DFT results

RPBE gives the Ni<sub>Ti</sub>-V<sub>Ti</sub> complex in α-Ti in P6<sub>3</sub>/mmc (in the lowest form on its migration path) (remark: a rival form or path lies close; the same calculation in PBEsol missed its lab check) a relaxation volume of -15.1 Å³.
r²SCAN predicts that interstitial C next to a vacancy of Ti in Ti5Si3 in P63/mcm (vacancy on the 4d Ti site) (remark: only metastable, as the same atoms are lower as a pair) has a relaxation volume (192-site supercell) of -1.7 Å³, a distance from the defect atom to the nearest Si atom of 1.84 Å and a distance from the C defect atom to the center of the vacant site of 1.71 Å.
GGA-PBEsol gives Te on Si's site next to a vacancy of Si in 3C-SiC in F-43m (in the lowest form on its migration path) (remark: depends on the cell's size; not checked against measurements) a relaxation volume (charge 0) of -2.5 Å³.
HSE06 predicts that the La<sub>Hf</sub>-W<sub>Hf</sub> complex in m-HfO<sub>2</sub> (in its lowest form at each charge) (remark: not checked against measurements) has a relaxation volume (charge +1, Fermi level at the valence band top) of 9.1 Å³, a relaxation volume (charge +1, Fermi level at the conduction band bottom) of 9.2 Å³, a slope of the formation energy with tensile biaxial strain in the (001) plane (charge +1, Fermi level at the valence band top) of -125 meV/% and a slope of the formation energy with tensile strain under uniaxial stress along [100] (charge +1, Fermi level at the valence band top) of -31 meV/%.
HSE06 gives S<sub>i</sub> in ZnO (in the lowest form on its migration path) (remark: a rival form or path lies close; not checked against measurements) a relaxation volume (charge 0) of 18.3 Å³.
r²SCAN predicts that the C<sub>Si</sub>-Hf<sub>Si</sub> complex in beta-Si<sub>3</sub>N<sub>4</sub> in P6<sub>3</sub>/m (in its lowest form at each charge) (remark: not checked against measurements) has a relaxation volume (charge -1, Fermi level at the valence band top) of 6.3 Å³ and a relaxation volume (charge -1, Fermi level at the conduction band bottom) of 4.0 Å³.
DD-r2SCAN predicts that N on O's site next to Ta on Zr's site in monoclinic ZrO2 in P21/c (in its lowest form at each charge) (remark: the pair may not be bound; not checked against measurements) has a relaxation volume (charge +3, Fermi level at the valence band top) of -1.3 Å³ and a relaxation volume (charge +3, Fermi level at the conduction band bottom) of -0.4 Å³.
r²SCAN predicts that the Cd<sub>In</sub>-Se<sub>P</sub> complex in InP (in its lowest form at each charge) has a relaxation volume (charge 0) of 6.4 Å³, a slope of the formation energy with tensile biaxial strain in the (001) plane (charge 0) of -25 meV/%, a slope of the formation energy with tensile strain under uniaxial stress along [110] (charge 0, minimum over orientations) of -14 meV/% and a slope of the formation energy with tensile strain under uniaxial stress along [110] (charge 0, maximum over orientations) of -11 meV/%.
GGA-PBEsol gives the Sc<sub>Ca</sub>-V<sub>Ca</sub> complex in cubic CaF<sub>2</sub> in Fm-3m (in the lowest form on its migration path) (remark: not checked against measurements) a relaxation volume (charge -1, Fermi level at the valence band top) of 1.9 Å³ and a relaxation volume (charge -1, Fermi level at the conduction band bottom) of -8.9 Å³.
DD-r2SCAN predicts that Zn on Al's site in rhombohedral LaAlO3 in R-3c (in its lowest form at each charge) (remark: rough, as the host's stress is far from linear; not checked against measurements) has a relaxation volume (charge +1, Fermi level at the valence band top) of 7.2 Å³ and a relaxation volume (charge +1, Fermi level at the conduction band bottom) of 5.8 Å³.
r²SCAN gives the Ca<sub>Ga</sub>-Cd<sub>Ga</sub> complex in GaN (in its lowest form at each charge) (remark: not checked against measurements) a relaxation volume (charge -1, Fermi level at the valence band top) of 19.1 Å³, a relaxation volume (charge -1, Fermi level at the conduction band bottom) of 13.4 Å³, a slope of the formation energy with tensile biaxial strain in the (001) plane (charge -1, Fermi level at the valence band top) of -392 meV/%, a slope of the formation energy with tensile strain under uniaxial stress along [100] (charge -1, Fermi level at the valence band top, minimum over orientations) of -137 meV/% and a slope of the formation energy with tensile strain under uniaxial stress along [100] (charge -1, Fermi level at the valence band top, maximum over orientations) of -130 meV/%.
DD-r2SCAN gives the Ge<sub>Al</sub>-Mg<sub>Al</sub> complex in AlN (in its lowest form at each charge) (remark: not checked against measurements) a relaxation volume (charge +1, Fermi level at the valence band top) of 5.7 Å³, a relaxation volume (charge +1, Fermi level at the conduction band bottom) of 12.8 Å³, a slope of the formation energy with tensile biaxial strain in the (001) plane (charge +1, Fermi level at the valence band top) of -59 meV/%, a slope of the formation energy with tensile strain under uniaxial stress along [100] (charge +1, Fermi level at the valence band top, minimum over orientations) of -23 meV/% and a slope of the formation energy with tensile strain under uniaxial stress along [100] (charge +1, Fermi level at the valence band top, maximum over orientations) of -20 meV/%.